Calculations on an unsupported (111) nanosheet comprising 5 cationic layers of orthorhombic Pca21-ZrO2 (polarization along c, fluorine substituted for oxygen 2:1 on both surfaces, 4 O replaced per surface per 46 Å² cell) with r²SCAN+rVV10 (remark: not checked against measurements) yield an interlayer relaxation between cation layers 1 and 2 relative to the bulk (numbered from the positive polar surface) of 8.2 %, an interlayer relaxation between cation layers 2 and 3 relative to the bulk (numbered from the positive polar surface) of 0.2 %, an interlayer relaxation between cation layers 3 and 4 relative to the bulk (numbered from the positive polar surface) of 0.9 % and an interlayer relaxation between cation layers 4 and 5 relative to the bulk (numbered from the positive polar surface) of 15.8 %.

Calculations on a free-standing 1.14 nm thick (110) film of WSi2 (I4/mmm) (5 atomic layers, with 5.6 F atoms/nm² adsorbed in an ordered layer on the top face, 300 K, current along [1-1-1]) with RPBE on rescaled r²SCAN geometries (remark: not checked against measurements; functionals differ widely on its moments) yield a Sharvin conductance per width GSh/W at a Fermi-level offset of -0.2 eV of 5.65 G₀/nm, a Sharvin conductance per width GSh/W at a Fermi-level offset of -0.1 eV of 6.65 G₀/nm, a Sharvin conductance per width GSh/W at a Fermi-level offset of +0.1 eV of 6.11 G₀/nm and a Sharvin conductance per width GSh/W at a Fermi-level offset of +0.2 eV of 5.25 G₀/nm.

Calculations on a C atom (in CH3; bonded to 3 H, and to Ga of the surface) of reacted GaMe3 (split into C2H6Ga (on O) and CH3 (on Ga)) on clean β-Ga2O3(010) slab (0.73 nm⁻² coverage) with r²SCAN ΔSCF on r²SCAN+rVV10 geometries (remark: not checked against measurements; the surface is metastable, as it has a lower form; other products may be lower) yield a C 1s core-level shift relative to C bonded to 3 H and Ga in gas-phase GaMe3 of -0.42 eV, an initial-state contribution to the C 1s core-level shift relative to C bonded to 3 H and Ga in gaseous GaMe3 of 0.79 eV and a ΔEFS(C 1s) vs. C(3 H, Ga) in GaMe3(g) of -1.21 eV.

Calculations on the reaction Rh(MeCp)(chd)* → Rh(MeCp)* + chd* on Rh(211) precovered with 7.9 O per nm² (1.78 nm² cell, chd: 1,3-cyclohexadiene) with optB88-vdW//rev-vdW-DF2 (remark: the same calculation in rev-vdW-DF2 missed its lab check on clean surfaces' barriers; the barrier may be too high, as the path starts above the reactants' lowest state; the surface itself rearranges; the layer rearranges into a higher form than its reference, and a lower one may exist; it binds differently on the clean surface; the clean surface's value is doubtful) yield a transition-state destabilization relative to the clean surface, both energies referenced to the gas (positive = less stable) of 2.57 eV.

With PBEsol + non-self-consistent spin-orbit coupling on rescaled r²SCAN geometries, we obtain for a free-standing 3.02 nm thick (0001) film of MoP (P-6m2) (19 atomic layers, both faces Mo-terminated, with 5.5 O atoms/nm² adsorbed in an ordered layer on the top face, 300 K, current along [11-20]) (remark: not checked against measurements) a ballistic conductance per unit width of 21.5 G₀/nm, a ballistic conductance per unit cross-sectional area of 0.556 ×10¹⁵ S/m², a conductance per unit cross section relative to bulk in the ballistic limit of 0.885, a ratio of electrical conductivity to that of the bulk for a common constant relaxation time of 0.600 and a fraction of the adsorbate-free film's ballistic conductance along the same lattice direction of 0.902.

Calculations on Be+Ti co-substituted GaN in the zinc blende structure (cation site fractions: Be 8.33%, Ti 8.33%) (cell and ions relaxed to zero stress, single Ga40Be4Ti4N48 SQS cell) with HSE06 on r²SCAN+rVV10 geometries (remark: not checked against measurements) yield a valence band offset relative to the wurtzite phase (anion-aligned) of -0.19 eV and a conduction band minimum relative to that of the wurtzite phase, anion-aligned of 0.23 eV.

With r²SCAN molecular dynamics, we obtain for one impact of a neutral 25 eV Ar atom on hydroxylated monoclinic HfO2(-111), with 2.3 terminal OH and 2.3 bridging OH per nm², after adding 6.1 HF per nm² (incidence along the normal, b = 1.56 Å to H at height 0.9 Å above the top and b = 1.62 Å to H at height 0.8 Å above the top, aimed 0.1 Å from the highest Hf atom, slab at 0 K, depths referenced to the host's highest atom, positive below, negative above) (remark: one trajectory, not a mean) a projectile depth position (t = 42.8 fs) of -0.43 Å, a projectile depth position (t = 58.7 fs) of -0.15 Å, a projectile depth position (t = 96.1 fs) of -0.17 Å, a projectile depth position (t = 160.9 fs) of -1.07 Å, a projectile depth position (t = 282.1 fs) of -1.94 Å and a projectile depth position (t = 362.7 fs) of -2.42 Å.

Calculations on an In atom (bonded to 6 O; to 5 O without the defect; 3.99 Å from the defect) at an O vacancy holding one H (charge -1; as H on metal; the missing O was bonded to 3 In and 1 Ga; nearest metals Ga at 1.8 Å, In at 2.2 Å, In at 2.4 Å, In at 2.7 Å and Ga at 2.8 Å) in amorphous InGaO_x (In/Ga = 1/2) with LAK on r²SCAN geometries (remark: such values missed their lab check, which had only other elements; a learned potential made the glass; metals trap two of the electrons, and in HSE06 such forms are almost never as stable as charge +1; includes a lasting rearrangement of the glass) yield an indium-115 quadrupolar coupling C_Q of 76 MHz.